Computed values

DFT-PBEsol predicts that a single molybdenum adatom on the silicon (100)-(2×1) surface with one chlorine atom bonded to every dimer atom (with any surface reaction taken into account) (remark: the same calculation in r2SCAN+rVV10 missed its lab check; an atom lies within the surface; it reacts with the surface, and a lower structure may well be missing) has an E_bind vs. free atom (> 0 if bound) of 4.55 eV.